hafnon (HfSiO4), substitutional iron impurity at the hafnium site, charge 0, spin 3, about C1 symmetry
functional: r2SCAN on HSE06 geometries
remark: the ground state is unsure
integrated spin density summed over all Fe sites: 4.25 electrons
integrated spin density summed over all Hf sites: -0.01 electrons
integrated spin density summed over all O sites: 1.74 electrons
integrated spin density summed over all Si sites: 0.01 electrons

cubic BN (F-43m) with Se on 6.25% of the N sites (5.3×10²¹ cm⁻³), periodic array of neutral dopants, at the undoped r2SCAN lattice, no spin-orbit coupling
functional: LAK on r2SCAN geometries
remark: not checked against measurements
ratio of doped to pristine band group velocity at the Fermi level, with supercell folding corrected for: 1
Bloch spectral weight of the unfolded band at the Fermi level E_F: 83 %
Se band character at E_F: 11 %
pre-doping band weight on the replaced atom at E_F: 2.0 %

adsorbate-free Pd (111) facet, Mg atom (in C5H5Mg; bonded to 5 C, and to 3 Pd of the surface) of reacted MgCp2 (split into C5H5Mg (on Pd) and C5H5 (on Pd)), coverage 0.95 per nm²
functional: PBEsol ΔSCF on r2SCAN+rVV10 geometries
remark: its lab check passed, but had no case like this; its calibration, in a metal, may not carry over; other products may be lower
binding energy of the Mg 2p3/2 photoemission line (zero at the Fermi level, calibrated using one measured line): 49.24 eV

bare α-Al2O3 (0001) substrate, Si atom (in Cl2Si; bonded to 2 Cl, and to 3 O of the surface) of the adsorbed product of the step SiCl3* → SiCl2* + Cl* (earlier: Si2Cl6 dissociates at its bond to SiCl3; SiCl3 = trichlorosilyl), coverage 0.73 per nm²
functional: HSE06 ΔSCF on r2SCAN+rVV10 geometries
remark: its lab check passed, but had no case like this; the product may have lower forms; less sure, as electrons probably drifted into a level that the hole pulls down
binding energy E_b of the silicon 2p3/2 level with respect to the vacuum level of the surface without adsorbates (calibrated to one measured line): 109.06 eV